Calculated properties

formula & space group & case & functional & remark & result \\
\hline
rhombohedral LaAlO3 & R-3c & Mg on Al's site next to interstitial H, in its lowest form at each charge & HSEsol & not checked against measurements & transition level above valence band (0/-2) 4.54 eV \\
amorphous InGaZnO₄ with a surface OH density of 6.9 nm⁻² & - & band of the bend of OH bonded to In and Zn (the higher in wavenumber of 2 such; one mode per cell) at the reacting site after the step O-H* + O-AlMe2* → (O)2AlMe* + CH4 (earlier: AlMe3 monomer binds at O-H and loses Me as CH4), cell covering 1.2 square nanometres & DFT (PBEsol) & such values missed their lab check in r2SCAN+rVV10; one small patch, and a learned potential made the glass; another conformer than in r2SCAN+rVV10; the product may have lower forms & harmonic wavenumber 928 cm-1 \\
gaseous Te(NMe2)2 & - & name: bis(dimethylamido)tellurium & binary-encounter-Bethe (BEB) theory on G0W0 levels//ωB97X-D3(BJ) & not checked against measurements & electron energy at the peak of the ionization cross section 68 eV \\
tetragonal SrTiO3 & I4/mcm & Na on Sr's site next to Sc on Ti's site, charge -1, spin 1/2, about C1 symmetry, nucleus: O with 1 Ti at 1.88 Å, 1 Sc at 2.06 Å, 1 Na at 2.70 Å and 2 Sr at 2.70 to 2.87 Å, 2.53 Å from the atom with the most spin & HSE06 hybrid DFT & this charge is never the stable one; some of the distortion may be the host's own & isotropic ¹⁷O hyperfine coupling a -22.8 MHz; axial ¹⁷O hyperfine coupling b (A∥ = a + 2b) -23.3 MHz; quadrupole coupling eQVzz/h of ¹⁷O -2.73 MHz; field-gradient asymmetry η 0.08; net spin on the atom (in its Voronoi cell) 0.142 electrons; net s spin on the atom (in its PAW sphere) 0.004 electrons \\
monoclinic gallium oxide & - & (Be_Ga–Liᵢ) defect complex, most stable geometry for each charge state & HSEsol & the supercell may bias an open shell's anisotropy; not checked against measurements & lowest principal value of the elastic dipole (positive if it expands the crystal) (charge +1, Fermi level at the valence band top) -6.9 eV; middle principal value of the elastic dipole (positive if it expands the crystal) (charge +1, Fermi level at the valence band top) 2.8 eV; highest principal value of the elastic dipole (positive if it expands the crystal) (charge +1, Fermi level at the valence band top) 8.1 eV \\
reaction Rh(EtCp)(chd)* → Rh(cyclo[C(CHCH3)CHCHCHCH])(chd)* + H* on Rh(211) precovered with 11.2 H per nm² & - & 1.78 nm² cell, chd: 1,3-cyclohexadiene & RPBE//rev-vdW-DF2 & it binds differently on the clean surface & energy of the transition state less that on the clean surface, both relative to the gas 0.67 eV \\
Si (silicon) & - & (Sb_Si–Vac_Si) defect complex, most stable geometry for each charge state & HSE06 hybrid DFT & the spin is unsure; it may have changed its form & transition level above the valence band top at -2% biaxial strain in the (001) plane in the most favourable orientation (+1/0) 0.231 eV \\
3C-silicon carbide & - & Pᵢ defect, in the q = +1 charge state & HSE06 hybrid DFT & from a small supercell, whose images affect the defect strongly & distance from P to Si (the 4th nearest Si) 2.31 Å; stretching force constant between P and Si (the 4th nearest Si) 6.0 eV/Å² \\
ZrCl₄/H₂S-precovered zinc-blende ZnS(110) (one H₂S per top Zn, 33% split into SH and H) & - & associative (non-dissociative) adsorption at 0.82 nm⁻² & r²SCAN+rVV10 & not checked against measurements; at best metastable, as a reacted form is lower in r2SCAN+rVV10 & adsorption energy (negative if bound) -0.96 eV \\
AlN (aluminum nitride) & - & (Hf_Al–Ti_Al) defect complex, charge +1, spin 1/2, about Cs symmetry, nucleus: N with 2 Al at 1.88 Å, 1 Hf at 2.01 Å and 1 Ti at 2.08 Å, 2.08 Å from the atom with the most spin & r²SCAN on HSE06 geometries & - & quadrupole coupling eQVzz/h of ¹⁴N -1.11 MHz; net spin on the atom (in its Voronoi cell) 0.043 electrons \\
CH₃NH₂* on Si/Ti-terminated Ti₅Si₃(0001) & - & - & optB88-vdW//rev-vdW-DF2 & the same calculation in rev-vdW-DF2 missed its lab check; the program warned about an electronic state & adsorption energy (negative if bound) -1.44 eV; formation energy (against CH4(g), NH3(g) and H2(g)) -0.41 eV \\
GaN (gallium nitride) & - & (Li_Ga–Vac_N) defect complex, charge 0, spin 1/2, about Cs symmetry, nucleus: N with 4 Ga at 1.91 to 1.98 Å, 1.91 Å from the atom with the most spin, mean of 2 alike & HSE06 hybrid DFT & this charge is never the stable one & isotropic ¹⁴N hyperfine coupling a 7.43 MHz; axial ¹⁴N hyperfine coupling b (A∥ = a + 2b) 2.04 MHz; quadrupole coupling eQVzz/h of ¹⁴N 0.52 MHz; field-gradient asymmetry η 0.43; net spin on the atom (in its Voronoi cell) 0.041 electrons; net s spin on the atom (in its PAW sphere) 0.003 electrons \\
amorphous phase of ZrSiO₄ & - & one Ar atom, most stable location in one simulation box, center-to-nearest-atom distance in undisturbed glass: 2.8 Å, shortest contact: Ar···O 2.91 Å & PBE0-D3(BJ) on r²SCAN+rVV10 geometries & not checked against measurements; a learned potential made the glass & solution energy (from the free gas, negative if bound) -0.07 eV \\
β-Si₃N₄(0001) with 6.0 NH₂/nm² and 6.0 NH/nm² & - & band of the antisymmetric N-H stretch of weakly hydrogen-bonded NH2 bonded to Si (6 modes per cell) at the reacting site before the step N-H* + HfBr4 → N-HfBr3* + HBr, cell covering 1.5 square nanometres & rev-vdW-DF2 & not checked against measurements & infrared intensity (per cell, field normal to the surface) 22 km/mol \\
reaction AlH(Cp)* → Al(Cp)* + H* on Al/Ru-terminated RuAl(110) & - & - & harmonic transition-state theory on rev-vdW-DF2 & this method missed its lab check on barriers; an adsorbate's ring lies on the surface, and has nearly left its metal & log10 of the forward rate constant in s⁻¹ (200 °C) 12.1; log10 of the forward rate constant in s⁻¹ (300 °C) 12.3; log10 of the forward rate constant in s⁻¹ (400 °C) 12.5 \\
amorphous In-Ga mixed oxide with a molar In-to-Ga ratio of 2:1 & - & In atom (bonded to 5 O; to 6 O without the defect; 1.80 Å from the defect) at an O vacancy (charge +2; the missing O was bonded to 4 In; nearest metals In at 1.8 Å, In at 2.3 Å, In at 2.5 Å, In at 2.8 Å and Ga at 3.5 Å) & LAK on r²SCAN geometries & such values missed their lab check, which had only other elements; a learned potential made the glass; includes a lasting rearrangement of the glass & quadrupole coupling C_Q of ¹¹⁵In 192 MHz \\
amorphous In-Zn mixed oxide with a molar In-to-Zn ratio of 1:2 & - & Zn atom (bonded to 3 O at 1.91 to 1.93 Å), pristine, quenched model 4 & r2SCAN meta-GGA & such values missed their lab check; a learned potential made the glass & quadrupole coupling C_Q of ⁶⁷Zn 46.3 MHz; field-gradient asymmetry η 0.34 \\
amorphous In-Ga-Zn oxide (In:Ga:Zn = 2:3:1) & - & In atom (neighbours O at 2.11, 2.12, 2.12, 2.14, 2.25 and 2.29 Å; nearest metal Zn at 2.79 Å), defect-free, quenched sample 3 & HSE06 ΔSCF on r²SCAN geometries & not checked against measurements; a learned potential made the glass & core-level In 3d binding-energy shift (relative to its element's mean in the defect-free film) -0.14 eV \\
In-Ga-Zn oxide (amorphous, 1:3:6 metal atomic ratio) & - & Ga atom (neighbours O at 1.85, 1.89, 1.89 and 1.91 Å; nearest metal Ga at 2.95 Å), pristine, quenched model 6 & r²SCAN ΔSCF & not checked against measurements; a learned potential made the glass & core-level Ga 2p binding-energy shift (relative to its element's mean in the defect-free film) 0.38 eV \\
CH2OH adsorbed on Ir(111) precovered with 3.9 CO per nm² & - & 1.03 nm² cell & rev-vdW-DF2 & - & net Bader charge on the adsorbate -0.07 e; work function change on adsorption -0.40 eV; highest harmonic wavenumber of the adsorbate 3560 cm-1 \\
isolated Hf adatom on Ru(0001) at an A step (square microfacet) & - & - & transition-state theory on RPBE with PBEsol's prefactor & the same calculation in r2SCAN+rVV10 missed its lab check on barriers & rate per path of descending the step by a hop (25 °C) 0.35 s⁻¹; rate per path of descending the step by a hop (100 °C) 120 s⁻¹; rate per path of descending the step by a hop (250 °C) 100000 s⁻¹; rate per path of descending the step by a hop (400 °C) 4.2e+06 s⁻¹ \\
interstitial fluorine just below the silicon-terminated (011) surface of IrSi & - & in the b < a < c setting, F surface density 1.3 atoms/nm², most stable site at depth d, 2.15 Å ≤ d ≤ 4.3 Å & rev-vdW-DF2 & this method missed its lab check on pure metals; a whole plane shifted sideways, so it may depend on the slab's size & absorption energy (F taken from gaseous HF minus ½ H2, negative if exothermic) 2.97 eV; energy relative to F on the surface 4.60 eV \\
a single W adatom on Cu(100) with Ag in a quarter of its top layer & - & - & transition-state theory on r²SCAN+rVV10 & not checked against measurements; the search for paths was incomplete; the adatom is metastable, as it's lower once it enters or rearranges the surface; the added element's arrangement is assumed; the prefactor is assumed, and may be tenfold off & rate per path of exchange with a surface atom (25 °C) 2.6e+08 s⁻¹; rate per path of exchange with a surface atom (100 °C) 1.8e+09 s⁻¹; rate per path of exchange with a surface atom (250 °C) 1.5e+10 s⁻¹; rate per path of exchange with a surface atom (400 °C) 5.1e+10 s⁻¹ \\
orthorhombic Mo₂C (dimolybdenum carbide) & Pbcn & migration of the boron interstitial & r²SCAN+rVV10 on rescaled r²SCAN geometries & not checked against measurements & migration barrier for diffusion within the (010) plane (without zero-point energy) 2.59 eV; migration barrier for diffusion within the (010) plane (with zero-point energy from r2SCAN) 2.58 eV \\